DFT results

W5GeSi2 [Ima2] by PBEsol -> ΔHf -0.11 eV atom⁻¹